Computed values

Compound, System, Theory, Remark, Largest free energy barrier at 25 °C measured from the reactants or any preceding minimum [kJ mol⁻¹]
HF₂⁻-induced splitting of Hf(OH)₃-OHf(OH)₃ (HfO₂ model cluster) at its Hf–O bond under aqueous conditions, "3 further explicit waters, etchant at 1 mol/L, an alternative to the lowest path found, a path on which the metal first binds the new group", ωB97M-V/SMD//B3LYP-D4, "this method missed its lab check; the metal has fewer neighbors than in many solids, so may react far more easily than its film; the metal may hold too few waters; ωB97M-V's barriers on metals are below measured ones; forms with a further bridge, which can be much lower, were left out", 48.7
the aqueous cleavage of the Si-O bond of SiF3-OSi(OH)2F (a cluster model of SiO2) by acid hydrolysis with H3O⁺, "3 further explicit waters, etchant at 1 mol/L, an alternative to the lowest path found, associative path", r²SCAN-D4/SMD//B3LYP-D4, "this method missed its lab check; probably too high, as the hydronium must stay beside the bond", 67.9